Simulation summary

Ba3NiIr2O9 (P63/mmc); r²SCAN+U; mean Bader atomic volume of barium: 21.8 Å^3; mean Bader atomic volume of nickel: 8.5 Å^3; mean Bader atomic volume of iridium: 11.0 Å^3; mean Bader atomic volume of oxygen: 12.1 Å^3
Y₃HgCd₃Ga₂ (#189); r2SCAN; cell volume per atom: 22.7 Å^3/atom
FeAu₂ (#139); r2SCAN; formation energy per atom: 0.05 eV per atom
C24H32CuN4O6 (P-1); r²SCAN+rVV10; paramagnetic Curie temperature θp: -0.26 K
BaLa2VN4 (Cmcm); r2SCAN; Fermi-level density of states: 0.40 per eV per atom
Au₄Sn₃ (#220); r2SCAN; Au 5d projected DOS at the Fermi level (states/eV per Au atom): 0.088; Sn 5s projected DOS at the Fermi level (states/eV per Sn atom): 0.12; Sn 5p projected DOS at the Fermi level (states/eV per Sn atom): 0.41
Ca₂Pt₄InGe₃ (#115); r2SCAN; mean Bader effective charge QB of Ca: 1.47 e; mean Bader effective charge QB of Pt: -1.10 e; mean Bader effective charge QB of In: 0.64 e; mean Bader effective charge QB of Ge: 0.28 e
LaAu9In2 (R-3m); r2SCAN; unscreened intraband plasma energy: 4.11 eV; smallest principal Drude plasma energy ħω_p: 4.01 eV; −ε1/ε2 at 633 nm: 0.63; opaque-surface solar absorptance α_sol: 32 %; daylight transmittance of a 10 nm film: 30 %; width of the energy range where the principal components of Re ε differ in sign: 0.00 eV
TlAgMnCl₆ (#149); r²SCAN+U+rVV10; E(VB) − E(VB−1) in the spin channel of the valence-band maximum: 0.00 eV
TiCl₃ (#12); r²SCAN+U+rVV10; EFG Vzz (Ti): 6.52 ×10²¹ V/m²; Ti-site field-gradient asymmetry parameter: 0.01; magnitude of CQ(Ti): 38.9 MHz; highest nuclear quadrupole resonance frequency of titanium: 8.34 MHz
CaAsS₃ (#14); r2SCAN; effective electron mass at 22° to the a* axis: 1.0 mₑ; electron mass parallel to the b-axis: 2.7 mₑ; electron m* at 2° relative to [101̄]: 7.7 mₑ
Cs₂ZrI₆ (#225); r²SCAN+rVV10; EFG Vzz (Cs): 0.00 ×10²¹ V/m²; EFG Vzz (Zr): 0.00 ×10²¹ V/m²; EFG Vzz (I): 19.1 ×10²¹ V/m²; I-site field-gradient asymmetry parameter: 0.00; magnitude of CQ(I): 319 MHz; highest nuclear quadrupole resonance frequency of iodine: 95.6 MHz
CoMn₂SiO₄ (#8); r²SCAN+U; single-crystal elastic constant C11: 133 GPa; single-crystal elastic constant C12: 89.5 GPa; single-crystal elastic constant C13: 90.5 GPa; single-crystal elastic constant C22: 194 GPa; single-crystal elastic constant C23: 91.6 GPa; single-crystal elastic constant C33: 108 GPa
Mg₂Cu₃Ga₄ (#69); r2SCAN; plasma energy: 5.88 eV; vF,rms: 7.58 ×10⁵ m/s; interconnect figure of merit ρλ: 12.0 ×10⁻¹⁶ Ω m²; ωp,min: 5.72 eV; largest principal plasma frequency: 6.02 eV; product of bulk resistivity and mean free path (ρ0λ) along the optimal axis: 11.2 ×10⁻¹⁶ Ω m²
SrPtAl₉ (#194); r2SCAN; mean Bader effective charge QB of Sr: 1.34 e; mean Bader effective charge QB of Pt: -4.77 e; mean Bader effective charge QB of Al: 0.38 e
C₇H₄N₃OTl (#2); r²SCAN+rVV10; effective mass of electrons: 2.60 mₑ